Calculated properties

Ni3Ti-type HfPd$_{3}$; DFT-r2SCAN; calculated band gap: 0.0 eV